When MgSn5 (P-62m) is calculated with AM05, the formation energy is -0.04 eV/atom. When CrCo3Ni (Cm) is calculated with mBEEF (remark: doubtful: it includes the strain energy of another functional's geometry), the formation energy is 0.14 eV/atom. We ran revTPSS on BaAs2Bi (C2/m) (remark: doubtful: it includes the strain energy of another functional's geometry) and found that its formation energy is -0.58 eV/atom. When W2Ge3 (I4/mmm) is calculated with HSE06, the formation energy is 0.28 eV/atom. When LaCoAs (I4<sub>1</sub>md) is calculated with SCAN+rVV10, the formation energy is -0.99 eV/atom. We ran PET-OMat-S (machine-learned potential) on Ti3Cu2Al3 (P3m1) and found that its formation energy is -0.15 eV/atom. We ran HSE06 on MnAu<sub>3</sub>S<sub>4</sub> (I-42m) (remark: doubtful) and found that its formation energy is -0.01 eV/atom. When LiAg3HfSe4 (P-43m) is calculated with r2SCAN, the formation energy is -0.78 eV/atom. We ran LDA on MgRhPtAu (Pmmm) (remark: doubtful: it includes the strain energy of another functional's geometry) and found that its formation energy is -0.34 eV/atom. When SrGa2O4 (P21) is calculated with MACE-MPA-0 (machine-learned potential), the formation energy is -2.39 eV/atom. When Y2NiCuC (P4/mmm) is calculated with r²SCAN+rVV10, the formation energy is -0.36 eV/atom. When ordered BeGeP<sub>1.5</sub>Sb<sub>0.5</sub> (C2) is calculated with HSE06, the formation energy is -0.22 eV/atom. We ran LDA on Pb<sub>4</sub>CdSTe<sub>4</sub> (R-3m) and found that its formation energy is -0.41 eV/atom. When V<sub>4</sub>GaSiC<sub>2</sub> (P-6m2) is calculated with r²SCAN+SOC, the formation energy is -0.61 eV/atom. When VZn3 (P63/mmc) is calculated with r2SCAN, the formation energy is -0.02 eV/atom. We ran r²SCAN+SOC on LaRh<sub>2</sub>ZnIn<sub>2</sub> (Cccm) and found that its formation energy is -0.56 eV/atom. We ran PET-MAD-S 1.6 (machine-learned potential) on Li<sub>8</sub>SF<sub>6</sub> (R-3) and found that its formation energy is -2.77 eV/atom. When RaPdBr<sub>6</sub> (R-3m) is calculated with SOGGA, the formation energy is -1.10 eV/atom. When ScAsSe (I4/mmm) is calculated with r2SCAN, the formation energy is -1.37 eV/atom. We ran BEEF-vdW on Lu<sub>2</sub>NS (R3m) and found that its formation energy is -1.74 eV/atom. When Rh<sub>4</sub>SiP (R-3m) is calculated with PBEsol, the formation energy is -0.77 eV/atom. When PtFe<sub>2</sub> (Fm-3m) is calculated with HSE06, the formation energy is 0.03 eV/atom. We ran r2SCAN on BaAu<sub>2</sub>SnO<sub>2</sub>Se<sub>2</sub> (C2) and found that its formation energy is -1.06 eV/atom. We ran LDA on La<sub>3</sub>Ge (Pm-3m) and found that its formation energy is -0.44 eV/atom.